{"formula": "Cd3HgS4", "sg": "#160", "xc": "PET-MAD-S 1.6+D3(BJ) (machine-learned potential)", "formation energy from the elements [eV/atom]": -0.71}
{"formula": "WMo3N8", "sg": "#187", "xc": "r2SCAN+rVV10+SOC", "formation energy from the elements [eV/atom]": -0.46}
{"formula": "GaHf3N2", "sg": "#71", "xc": "vdW-DF3-opt2", "remark": "doubtful: it includes the strain energy of another functional's geometry", "formation energy from the elements [eV/atom]": -1.16}
{"formula": "fluorite-type barium bromide", "xc": "MS-B86bl", "formation energy from the elements [eV/atom]": -2.32, "measured": "BaBr2 (Pnma): formation enthalpy -180.4 kcal/mol (298 K)"}
{"formula": "LaIr2B2C", "sg": "I4/mmm", "xc": "LDA", "formation energy from the elements [eV/atom]": -0.58}
{"formula": "TiZrHfS6", "sg": "#8", "xc": "rev-vdW-DF2", "remark": "doubtful: it includes the strain energy of another functional's geometry", "formation energy from the elements [eV/atom]": -1.68}
{"formula": "ScNaSSe", "sg": "R3m", "xc": "r2SCAN", "formation energy from the elements [eV/atom]": -1.83}
{"formula": "Ba4SbTe2Br", "sg": "#139", "xc": "HSE06", "formation energy from the elements [eV/atom]": -1.90}
{"formula": "B11 AuTi", "sg": "#129", "xc": "vdW-DF3-opt1", "formation energy from the elements [eV/atom]": -0.47}
{"formula": "GaAlP2", "sg": "P2/m", "xc": "r2SCAN", "formation energy from the elements [eV/atom]": -0.39}
{"formula": "lithium hexafluorostannate", "sg": "#162", "xc": "HSE06", "formation energy from the elements [eV/atom]": -2.86}
{"formula": "Pd2In3Mg2Sr", "sg": "#8", "xc": "SevenNet-0 (machine-learned potential)", "formation energy from the elements [eV/atom]": -0.52}
{"formula": "AlLiNa2H6", "sg": "#225", "xc": "r2SCAN", "formation energy from the elements [eV/atom]": -0.30}
{"formula": "La2KF7", "sg": "#65", "xc": "r2SCAN", "formation energy from the elements [eV/atom]": -4.08}
{"formula": "Au6BSn2", "sg": "Fm-3m", "xc": "AM05", "formation energy from the elements [eV/atom]": 0.09}
{"formula": "Zr2MnTi3Nb3Au3", "sg": "Cmm2", "xc": "r2SCAN", "formation energy from the elements [eV/atom]": -0.24}